Simulation summary

We ran DFT (r2SCAN) on AlSiTi2Zr (No. 139) and found that its formation energy is -0.67 eV per atom. When Ni3Bi2S2 (F222) is calculated with DFT (r2SCAN), the formation energy is -0.27 eV per atom. When DyTaO4 (P2/c) is calculated with DFT (r2SCAN), the formation energy is -3.59 eV per atom. We ran r2SCAN+U on NiAuF6 (R-3) and found that its formation energy is -1.51 eV per atom. When AgBaFTe (No. 129) is calculated with hybrid DFT (HSE06), the formation energy is -2.15 eV per atom. We ran DFT (r2SCAN) on FeLaSi2 (No. 63) and found that its formation energy is -0.58 eV per atom. When Li8O9V2 (No. 2) is calculated with DFT (r2SCAN), the formation energy is -2.41 eV per atom. We ran DFT (r2SCAN) on MgSnTi2 (No. 131) and found that its formation energy is -0.20 eV per atom.